DFT results

r²SCAN run on Ga substituting for Al near the a-Al2O3/a-InGa3Zn2O8 interface, 0.2 Å into the amorphous InGa3Zn2O8 from interface 1, at a site bonded to 5 O (remark: one site in one model; shallow levels aren't counted) finished: thermodynamically stable charge state for all Fermi levels in the gap of amorphous InGa3Zn2O8 = 0.00 e